Calculated properties

- trigonal LaScGa₂Al₂ (No. 164): DFT (r2SCAN) states at the Fermi level 0.54 per eV per atom